We ran r2SCAN meta-GGA on ordered CdSnP0.5Sb1.5 (space group C2) and found that its E_f is -0.09 eV per atom. When InWCl6 (space group F-43m) is calculated with PET-MAD-S 1.6 (machine-learned potential), the E_f is -1.03 eV per atom. We ran optB88-vdW on ZnPtVLi (space group F-43m) and found that its E_f is -0.40 eV per atom. We ran r2SCAN meta-GGA on Al2FeTi4O (space group P-3m1) (remark: doubtful) and found that its E_f is -0.86 eV per atom. When BiAuO2 (space group C2/m) is calculated with SevenNet-l3i5 (machine-learned potential), the E_f is -0.73 eV per atom. We ran r²SCAN+D3(BJ) on PtSSe (space group R3m) (ordered R3m structure with 12% unlike-atom pairs) and found that its E_f is -0.46 eV per atom. When ZnGaInO4 (space group R3m) is calculated with DFT-LDA, the E_f is -1.89 eV per atom. When GaCoV2 (space group Immm) is calculated with DFT (PBEsol), the E_f is -0.27 eV per atom. We ran DFT (PBEsol) on FeSb2O6 (space group P4_2/mnm) and found that its E_f is -1.44 eV per atom. When MoTi5CrN7 (space group R3m) is calculated with BEEF-vdW (remark: doubtful: it includes the strain energy of another functional's geometry), the E_f is -1.24 eV per atom. We ran r2SCAN meta-GGA on PdRuAs (space group F-43m) and found that its E_f is -0.24 eV per atom. We ran HSE06+D3(BJ) on TaW3Se8 (space group P-6m2) (remark: doubtful: it includes the strain energy of another functional's geometry) and found that its E_f is -0.68 eV per atom. When AuAg (space group Pm-3m) is calculated with r2SCAN meta-GGA, the E_f is -0.03 eV per atom. As measured, Ag0.5Au0.5 (alloy, Fm-3m) has a formation enthalpy of -0.95 kcal/mol (solid solution). We ran r2SCAN meta-GGA on ordered Ba0.5Ca0.5HfO3 (space group P4/mmm) and found that its E_f is -3.67 eV per atom. When Pb4ZnSe5 (space group R-3m) is calculated with DFT (PBEsol), the E_f is -0.48 eV per atom. We ran AM05 on ZnPt4Fe (space group P4/mmm) (remark: doubtful: it includes the strain energy of another functional's geometry) and found that its E_f is -0.32 eV per atom. We ran HSE06 hybrid DFT on MnZn12 (space group Im-3) (remark: doubtful: it includes the strain energy of another functional's geometry) and found that its E_f is 0.09 eV per atom. When Sn2Pd2Y (space group P4/nmm) is calculated with r2SCAN meta-GGA, the E_f is -0.75 eV per atom. When Nb2GeSTe (space group P3m1) is calculated with RPA@r²SCAN, the E_f is -0.54 eV per atom. We ran PET-MAD-S 1.6 (machine-learned potential) on AgF2H (space group R-3m) and found that its E_f is -1.40 eV per atom. When Al4Ga2P3Sb3 (space group P-4m2) (ordered P-4m2 structure with 44% unlike-atom pairs) is calculated with PET-MAD-S 1.6 (machine-learned potential), the E_f is -0.38 eV per atom. We ran SCAN on NiPtGeSi (space group Pm) (remark: doubtful: it includes the strain energy of another functional's geometry) and found that its E_f is -0.57 eV per atom. We ran TPSS on AgSrTeBr (space group P4/nmm) and found that its E_f is -1.25 eV per atom. When Fe7Co2Al3 (space group C2/m) is calculated with DFT-LDA (remark: doubtful: it includes the strain energy of another functional's geometry), the E_f is -0.27 eV per atom. We ran DFT (PBEsol) on AlAgSe2O8 (space group C2/m) and found that its E_f is -1.10 eV per atom. When Pd9Ni2Se (space group P4/mmm) is calculated with r2SCAN meta-GGA (remark: doubtful: it includes the strain energy of another functional's geometry), the E_f is 0.03 eV per atom. We ran r2SCAN meta-GGA on Cu2AuGeTe4 (space group Ama2) and found that its E_f is -0.11 eV per atom. When CoIr2 (space group C2/m) is calculated with PET-OMat-S (machine-learned potential), the E_f is 0.02 eV per atom. When PdMnLaSb2 (space group P4/nmm) is calculated with r2SCAN meta-GGA, the E_f is -0.75 eV per atom. We ran r2SCAN meta-GGA on Bi3O4Br (space group P4/mmm) and found that its E_f is -1.34 eV per atom. When Zn10Au3AgMg2 (space group Cm) is calculated with r²SCAN+SOC (remark: doubtful: it includes the strain energy of another functional's geometry), the E_f is -0.17 eV per atom. We ran RPA@r²SCAN on CrAgCuO4 (space group I-4) and found that its E_f is -1.08 eV per atom.